formula  symmetry  system  functional  (+1/0) defect level above the top of the valence band [eV]  (+1/0) defect level below the bottom of the conduction band [eV]  (0/-1) defect level above the top of the valence band [eV]  (0/-1) defect level below the bottom of the conduction band [eV]  (-1/-2) defect level above the top of the valence band [eV]  (-1/-2) defect level below the bottom of the conduction band [eV]
AgSnO(PO4)  C2/c  Ag on Sn's site  DD-RSH-CAM  0.20  4.90  1.05  4.04  2.22  2.88